DFT results

crystal, case, method, remark, ΔG° at 25 °C [kJ mol⁻¹]
"aqueous conversion of [Zn(C2H4NO2)3]⁻ (distorted octahedral, singlet, ligand bound by 3 amine N and 3 carboxyl O) to [Zn(C2H4NO2)3(H2O)]⁻ (octahedral, singlet, ligand bound by 3 amine N and 2 carboxyl O)", "balanced by liquid water; ligand, in any protonation state: glycinate", LC-ωPBE-D3(BJ)/SMD//B3LYP-D4 with no outer waters, not checked against measurements, 33.1
"aqueous conversion of [Sr(C4H4O6)(H2O)6] (dodecahedral, singlet, ligand bound by 2 carboxyl O, protonated at alcohol O ×2) to [Sr(C4H4O6)(H2O)5] (dodecahedral, singlet, ligand bound by 2 alcohol OH and 1 carboxyl O, protonated at coordinated alcohol O ×2)", "balanced by liquid water; ligand, in any protonation state: L-tartrate", LC-ωPBE-D3(BJ)/SMD//B3LYP-D4 with no outer waters, not checked against measurements, -13.2
"aqueous conversion of [Ni(C3H4N2)2(OH)(H2O)3]⁺ (octahedral, triplet, ligand bound by 2 ring N, protonated at ring N ×2) to [Ni(C3H4N2)2(OH)(H2O)]⁺ (square planar, singlet, ligand bound by 2 ring N, protonated at ring N ×2)", "balanced by liquid water; ligand, in any protonation state: pyrazole", LC-ωPBE-D3(BJ)/SMD//B3LYP-D4 with no outer waters, not checked against measurements, 36.8